First-principles data

KNaNiF4 [Fmm2]
functional: GGA-PBE
magnetic moment per atom: 0.00 μB per atom

Co1 Nb1 S4 [P-6m2]
functional: PBE+D3(BJ)
N(E) within ~0.2 eV of EF: 0.766 states/eV per atom